DFT results

| Compound | Symmetry | Case | Theory | Remark | Result | expt. |
|---|---|---|---|---|---|---|
| Ca2Cu2Sn(100) slab | C2/c | 14.1 Å slab | r2SCAN+rVV10 | - | γ_surf 1.05 J m⁻² | - |
| Ca2Ni2Ge(100) slab | C2/c | 8.9 Å slab | HSE06 hybrid DFT | - | work function 2.79 eV | - |
| In2MnNiO6 | P21/c | (010) surface, 5.3 Å film | HSE06 hybrid DFT | doubtful: two programs disagree under PBEsol | theoretical E_gap 2.52 eV | - |
| Co (cobalt) | P6/mmm | (0001) surface plane, 6.4 Å slab | DFT-LDA | - | DOS within ~0.2 eV of E_F 1.272 states/eV per atom; spin polarization ratio near the Fermi energy -65.29 %; largest atomic spin magnetic moment 1.697 μ_B; MCA energy (positive for easy-axis anisotropy) -0.146 meV/atom; MCA energy per film area (positive: easy axis, negative: easy plane) -1.454 mJ/m²; atomic orbital magnetic moment (most magnetic element) 0.069 μ_B | - |
| LuO2 | C2/m | - | HSE06 hybrid DFT | - | unit-cell parameter a 6.771 angstrom; b-axis length 3.586 angstrom; unit-cell edge length c 6.061 angstrom; density 9.387 g/cm³; average nearest-neighbor distance 1.954 angstrom; lattice parameter β (conventional cell) 95.65 deg | - |
| CrRu5Al4(110) slab | P4/mmm | 8.4 Å slab | r2SCAN+rVV10 | - | DOS within ~0.2 eV of E_F 0.800 states/eV per atom; spin polarization ratio near the Fermi energy 18.73 %; largest atomic spin magnetic moment 2.757 μ_B | - |
| MgGa2S2Te2 | P1 | - | DFT (PBEsol) | - | aggregate shear-wave velocity V_S 1.993 km s⁻¹; Debye temperature derived from elastic moduli 221.5 K | - |
| CsCl-type CoGa | - | - | vdW-DF-cx | - | DOS within ~0.4 eV of E_F 0.619 states/eV per atom | - |
| La3PdAl3Si2 | P31m | neutral N interstitial defect, simulation box of 27 atoms | DFT (PBEsol) | - | DOS within ~0.4 eV of E_F 0.457 states/eV per atom | - |
| Sr2Au2Bi(110) slab | Cmmm | 9.0 Å slab | HSE06 hybrid DFT | doubtful | work function 2.54 eV | - |
| NbS2F2 | P-1 | neutral Nb vacancy, simulation box of 30 atoms | DFT (PBEsol) | - | total spin magnetic moment of the cell 1 μ_B; largest atomic spin magnetic moment 0.469 μ_B | - |
| Ti2W | P-3m1 | Nb on the Ti site, site fraction 1/36 | HSE12s | doubtful: the cells may differ in a second way, such as a distortion that only some of them made, so their differences needn't come from the stated change | DOS within ~0.4 eV of E_F 1.052 states/eV per atom | - |
| AlGaBi2O8 | Immm | - | DFT (PBEsol) | - | volume 11.6 A^3/atom | - |
| Zr2VN3(010) slab | Immm | 6.7 Å slab | DFT-LDA | - | magnetic moment 0.00 μB/atom | - |
| Hf3ZrIn4N8 | I4mm | - | BEEF-vdW | - | DOS within ~0.4 eV of E_F 0.186 states/eV per atom | - |
| ZrRu6P4 | P-6m2 | neutral P-on-Ru antisite (4-fold site), 33-atom cell, from the pure elements | r2SCAN meta-GGA | - | E_form 3.10 eV | - |
| Sn8Si7C | Cm | neutral H interstitial defect, simulation box of 48 atoms | N12 | - | theoretical energy gap between occupied and unoccupied states 0.000 eV | - |
| Cr2AsPS8 | Cm | - | r2SCAN+rVV10 | - | magnetic moment 0.50 μB/atom | - |
| Mg2ZnN2 | C2/m | (100) surface, 18.5 Å film | HISS | - | electron affinity (EA) 3.04 eV | - |
| Cd2Hg2Se3Te | P3m1 | - | r2SCAN meta-GGA | - | unit-cell parameter a 4.429 angstrom; unit-cell edge length c 14.48 angstrom | - |
| Nb4W3C3N4 | P3m1 | - | HSEsol | - | DOS within ~0.4 eV of E_F 0.147 states/eV per atom | - |
| MgIrRhAl(110) slab | F-43m | 10.7 Å slab | HSE12s | doubtful: it includes the strain energy of another functional's geometry | γ_surf 2.19 J m⁻² | - |
| Y4SnSbSe2 | P2/m | - | DFT (PBEsol) | - | E_form -1.43 eV per atom | - |
| CaRuO3 (calcium ruthenium trioxide) | R-3c | - | DFT (PBEsol) | - | elastic stiffness coefficient c33 195.4 GPa; elastic stiffness coefficient c44 38.97 GPa; polycrystalline Poisson's ratio ν (Hill average) 0.373; longitudinal acoustic velocity (polycrystalline average) 6.358 km s⁻¹; aggregate shear-wave velocity V_S 2.861 km s⁻¹; Debye temperature derived from elastic moduli 430.1 K | CaRuO3 (Pnma): Debye temperature 370 K (calorimetric, from low-temperature T^3 term, 3 to 10 K) |